Compound; Symmetry; Method; Remark; Lowest zone-center optical phonon frequency (negative if imaginary) [1/cm]
Ga3Al2P4Sb; R3m; MACE-MPA-0 (machine-learned potential); -; 42.95
Ta5W4Pt; #123; MACE-MPA-0 (machine-learned potential); -; 44.15
YScCu; #129; PET-OMAD-S (machine-learned potential); -; 83.43
Y2Cu6Al; #164; PET-OMat-S (machine-learned potential); -; 97.40
Mg3MnO4; #139; SevenNet-0 (machine-learned potential); not the ground state; 182.3
FeIr2Pt; #119; PET-OMat-S (machine-learned potential); -; 127.0
In8Sn3; C2/m; DFT (PBEsol); -; 25.04
Sn3Ge2Si; #119; DFT (PBEsol); -; 49.85
PtCu4Ga; #164; DFT (PBEsol); -; 66.91
NaLi2AgI4; #121; DFT (PBEsol); -; 32.69
Mn2Rh3Ge; #164; DFT (PBEsol); -; 147.0
Nb2MoGa2; P4/mbm; DFT (PBEsol); -; 69.75